Simulation summary

1. hydroxylated hexagonal La2O3(0001), with 10.0 OH per nm², reaction O-AlMe2* + H2O → O-AlMe(OH)* + CH4 (co-reactant's ligand exchange; following O-H* + AlMe3 → O-AlMe2* + CH4; the grafted Al is bonded to one O and one OH of the surface), 1.20 nm² cell: transition-state theory on HSE06-D3(BJ)//r2SCAN+rVV10 (remark: r2SCAN+rVV10 missed its lab check on barriers; a higher saddle may lie on the way; the barrier may be largely the molecule's release from another site) log10 of the rate constant of crossing the barrier in s⁻¹ (from the adsorbed state, 400 °C) 4.2
2. the reaction SiH3CH3* → SiH2CH3* + H* on Ni/Si-terminated NiSi(111) precovered with 1.9 acac per nm², 1.54 nm² cell, acac: acetylacetonate: rev-vdW-DF2 (remark: not checked against measurements) reaction energy (each species adsorbed separately) -0.98 eV
3. the reaction SiBrI* → SiI* + Br* on Si/Ti-terminated C54-TiSi2(131) (axes a < b < c): optB88-vdW//rev-vdW-DF2 (remark: the same calculation in rev-vdW-DF2 missed its lab check; a bond is so stretched that an adsorbate may be little more than its pieces; further bonds break past the saddle) activation barrier from the adsorbed reactant 0.02 eV
4. decomposition of surface-bound CH$_{3}$CH$_{2}$OH to surface-bound CH$_{2}$CH$_{2}$OH and H on Rh(111) with 3.0 coadsorbed PF$_{3}$ per nm², slab area 1.01 × 10⁻¹⁴ cm² per cell: harmonic transition-state theory on optB88-vdW//rev-vdW-DF2 (remark: the same calculation in rev-vdW-DF2 missed its lab check on clean surfaces' barriers) log10 of the forward rate constant in s⁻¹ (200 °C) 5.8, log10 of the forward rate constant in s⁻¹ (300 °C) 6.9, log10 of the forward rate constant in s⁻¹ (400 °C) 7.7, log10 of the backward rate constant in s⁻¹ (300 °C, per site at unit coverages) 7.5
5. conversion of adsorbed Ni(CH$_{2}$CHCH$_{2}$)$_{2}$ and adsorbed oxygen into adsorbed Ni(CH$_{2}$CHCH$_{2}$) and adsorbed CH$_{2}$CHCH$_{2}$O on Ni(111): harmonic transition-state theory on r2SCAN+rVV10//rev-vdW-DF2 (remark: the same calculation in rev-vdW-DF2 missed its lab check on barriers; the saddle is only one stage's, and another may be higher; DFT didn't follow the whole path) log10 of the forward rate constant in s⁻¹ (200 °C, per site at unit coverages) -1.7, log10 of the forward rate constant in s⁻¹ (300 °C, per site at unit coverages) 0.9, log10 of the forward rate constant in s⁻¹ (400 °C, per site at unit coverages) 2.8, log10 of the backward rate constant in s⁻¹ (300 °C, per site at unit coverages) 5.0
6. amorphous GeO2, one HF molecule, at one cell's bottleneck, in a ring of 9 Ge and 9 O atoms, centred 2.43 Å from the nearest atom of the undisturbed glass, closest contact H to O 1.75 Å, at the transition state: r2SCAN+rVV10 (remark: a learned potential made the glass) harmonic wavenumber of the guest with the glass held still (highest mode) 3660 cm-1, harmonic wavenumber of the guest with the glass held still (2nd highest mode) 630 cm-1, harmonic wavenumber of the guest with the glass held still (3rd highest mode) 560 cm-1, harmonic wavenumber of the guest with the glass held still (4th highest mode) 200 cm-1, harmonic wavenumber of the guest with the glass held still (5th highest mode) 190 cm-1
7. Si$_{0.5}$Ge$_{0.5}$(100)-(2×1):H surface with one H bonded to each dimer atom, one impact of a neutral 25 eV Ar atom, incident along the surface normal, aim point 0.1 Å from the topmost Si, trajectory 0.50 Å from H (1.4 Å above the top) and 0.10 Å from a top Si, T = 0 K: PBEsol on r2SCAN geometries (remark: not checked against measurements; a longer run might end differently; not converged with the k-mesh; one trajectory, not a mean) lasting energy change (of the relaxed slab and whatever left it, at rest, over the untouched slab and the free projectile) 5.71 eV
8. bare tetragonal SrTiO3(001), SrO-ended, ordered monolayer of the sulfonic acid C18H38O3S (R-SO3H → RSO3* + H*, R = octadecyl, H* on a surface anion): rev-vdW-DF2 (remark: this kind of calculation missed its lab check) packing density with the lowest energy per molecule (out of 2.2, 3.3 and 4.95) 2.20 molecules/nm²
9. HfZrO4 (Pc), La on Hf's site next to Si on Hf's site, polar orthorhombic phase, Hf and Zr in alternate (001) planes, charge 0, spin 1/2, about C1 symmetry, nucleus: Si with 4 O at 1.66 to 1.69 Å, part of the defect, 3.0 Å from the atom with the most spin: r2SCAN on HSE06 geometries (remark: a lower, rearranged state exists) net spin on the atom (in its Voronoi cell) -0.003 electrons
10. bond cleavage in HCOOH* yielding CHOH* and O* on the (211) facet of Ir after preadsorption of 1.6 C5H4Et per nm², slab area 1.82 × 10⁻¹⁴ cm² per cell: optB88-vdW//rev-vdW-DF2 (remark: the same calculation in rev-vdW-DF2 missed its lab check on clean surfaces' barriers; any barrier to entering the layer is left out) energy of the transition state relative to the gas-phase reactant -0.47 eV
11. anatase (TiO$_{2}$), titanium vacancy defect, total magnetic moment 1 μB for q = -1 and 0 μB for q = -2, metastable configuration at q = -2: DD-r2SCAN (remark: one charge is never the lowest (negative U)) transition level above valence band (-1/-2) 2.46 eV, transition level below conduction band (-1/-2) 1.51 eV
12. (110) surface of germanium with every outermost atom terminated by a single fluorine atom, etch step (*Ge)(*GeF)2GeF + H2O(g) → (*Ge)(*GeF)2Ge(OH) + HF(g) (H2O replacing F), simulation box with 1.36 nm² in-plane area: HSE06-D3(BJ)//r2SCAN+rVV10 (remark: its k-points omit Γ, so the gap may be too wide) theoretical gap of the thin slab with its surface states (before the step) 2.43 eV, highest occupied level of the slab (before the step, relative to vacuum) -7.84 eV, lowest unoccupied level of the slab (before the step, relative to vacuum) -5.41 eV, theoretical gap of the thin slab with its surface states (after the step, with any gaseous product gone) 2.41 eV, highest occupied level of the slab (after the step, with any gaseous product gone, relative to vacuum) -7.70 eV, lowest unoccupied level of the slab (after the step, with any gaseous product gone, relative to vacuum) -5.29 eV
13. 4H-SiC (P63mc), interstitial Au, 4H polytype, charge +1: r2SCAN + T-matrix (remark: not checked against measurements; the defect's scattering is probably a little low; a charged defect's resonance can depend on the cell's size; rough, as a distortion around the defect is nearly unstable; its structure depends on the supercell's size) lowest resonant phonon-scattering frequency (sharp or broad, from the scattering phase shifts) 1.5 THz
14. the second transition state in the aqueous cleavage of the Si-N bond of Si(SiH3)2(NH2)-NHSiH3 (a cluster model of silicon-rich nitride) by F⁻, 3 further explicit waters, etchant at 1 mol/L, associative path; at this point: H transfer: B3LYP-D4/C-PCM Si-N distance (bond to the leaving group) 1.988 Å, magnitude of the imaginary frequency 963 cm-1
15. the reactant complex of the gas-phase oxidative addition Rh(C2H4)(acac) + HF → RhH(C2H4)(acac)F, singlet; acac: acetylacetonate: ωB97X-D3(BJ) entropy at 298 K and 1 bar relative to the separated reactants -135.1 J/(mol K), total Hirshfeld charge on the first reactant's atoms -0.05 e
16. Si dangling bond with one O and two C back-bonds close to the interface between a SiO$_{2}$ overlayer and 3C-SiC(001), 0.8 Å into the 3C-SiC from interface 1: HSE06 (remark: one site in one model; shallow levels aren't counted) stable charge with the Fermi level at the VBM of 3C-SiC 1 e, stable charge with the Fermi level at the CBM of 3C-SiC 0.00 e